Formula, Case, Method, Largest displacement in the slab (as the SiHO comes clear) [Å]
"2×1 reconstructed Si0.5Ge0.5(100) surface, each dimer atom bearing one H, with O added at a density of 1.6 per square nanometre", "recoil ejection of SiHO from the surface, 10.34 eV recoil along the outward surface normal applied to SiHO as a unit, bridging ligands included, 2 Si-Ge and 1 O-Si surface bonds, Si 1.36 Å beneath the topmost atom, 1.22 nm² supercell, T = 0 K, single MD trajectory", r2SCAN molecular dynamics, 0.58